| compound | case | method | remark | result |
|---|---|---|---|---|
| β-Si$_3$N$_4$ | substitutional Bi on the Si site, spin-polarized, total moment 1 μB at charge state -2 and 0 μB at charge state -3 | HISS | it has rearranged away from the named sites; such values missed their lab check | E$_{rel}$ (q = -2, from the q = -3 geometry) 1.50 eV; E$_{rel}$ (q = -3, from the q = -2 geometry) 0.99 eV |
| aqueous equilibrium [LaF5(H2O)]²⁻ ⇌ [LaF5(OH)]³⁻ + H⁺ | - | r2SCAN-D4/SMD//B3LYP-D4 with 12 explicit outer waters | the same calculation in ωB97M-V/SMD missed its lab check; the method's mean absolute error on like measurements is 2.6 log units | pKa (25 °C) 10.9 |
| the reaction SiH3OC(CH3)(CHC(CH3)(O))* → acac* + SiH3* on Rh(111) | acac: acetylacetonate | harmonic transition-state theory on RPBE//rev-vdW-DF2 | the barrier may be far too high, as the path may not begin at the reactant's lowest pose; it probably has a faster way to split; no saddle was found on the path; a reactant or product has no intact minimum; further bonds break past the saddle | log₁₀ of the surface reaction probability per collision from the gas phase at 300 °C -8.4 |
| Pt adatom on Si-terminated PtSi(011) (b < a < c setting) | - | optB88-vdW//rev-vdW-DF2 | the same calculation in rev-vdW-DF2 missed its lab check | formation energy relative to Pt(s) 0.49 eV |
| aqueous [Zn(NH$_2$OH)(OH)(H$_2$O)$_4$]⁺ ion | octahedral, singlet, ligand bound by 1 amine N, protonated at O on N; ligand, in any protonation state: hydroxylamine | B3LYP-D4/C-PCM with no outer waters | - | d(O–H) of the most positively charged hydrogen 0.971 Å; ZPVE 399.1 kJ/mol; number of atoms coordinated to Zn 6 |
| P substituting for Ru at the coincidence interface of RuAl(110) with Ta-terminated WC-type TaN(0001) | preferred site, area per solute 1.51 nm², surface cell ratio 6:10, relative rotation 24.7°, residual TaN strain 1.6% / -0.5% | r²SCAN | an idealized interface, with no sites tried inside the TaN; a lower, rearranged form isn't counted | solute-to-nearest-Ru distance for the P solute 2.30 Å; solute-to-nearest-Al distance for the P solute 2.36 Å; solute-to-nearest-Ta distance for the P solute 2.36 Å; Q$_{Bader}$(P solute) -1.56 e; V$_{Voronoi}$ of the P solute 14.7 Å^3 |
| [Ta(C$_4$H$_5$NO$_4$)(OH)$_3$]⁰(aq) | distorted octahedral, singlet, ligand bound by 1 amine N and 2 carboxyl O; ligand, in any protonation state: iminodiacetate | B3LYP-D4/C-PCM with no outer waters | - | maximum harmonic vibrational wavenumber 3828 cm-1 |
| free-standing (111) slab of polar orthorhombic (Pca21) ZrO$_2$ with 5 cation layers | polar c direction, ε$_∥$ = +3% (biaxial), each 49 Å² cell carrying 1 extra OH⁻ on its positive surface and 1 extra H⁺ on its negative surface | r2SCAN+rVV10 | not checked against measurements; sensitive to the arrangement of H; the k-mesh can miss a band edge | χ (bulk CBM, P⁺ surface) 2.69 eV; bulk-referenced electron affinity (negative polarization face) 1.90 eV |